Computed values

* PdBrI (R3m): GGA-PBE (remark: doubtful: it includes the strain energy of another functional's geometry) ΔEf -0.26 eV per atom
* InGa2As3 (Imm2), +4.5% uniaxial strain along [001]: GGA-PBE (remark: without LO-TO splitting) highest optical phonon frequency at Γ 240 cm^-1